compound, case, method, remark, E_TS − E(gas-phase reactant) [eV]
the reaction Ru(Me-amd)2(CO)2* → Ru(Me-amd)2(CO)* + CO* on Ru(10-15) precovered with 10.6 B per nm², "1.69 nm² cell, Me-amd: N,N'-dimethylacetamidinate", optB88-vdW//rev-vdW-DF2, "the same calculation in rev-vdW-DF2 missed its lab check on clean surfaces' barriers; the barrier may be far too high, as the path may not begin at the reactant's lowest pose; the saddle has no imaginary mode on a rigid slab; the surface itself rearranges; the search may have missed a lower arrangement of the layer", -2.92